| compound | symmetry | functional | shear modulus G [GPa] | Young's modulus [GPa] |
|---|---|---|---|---|
| Zr<sub>2</sub>RuRh | Fm-3m, #225 | r2SCAN meta-GGA | 42 | 116 |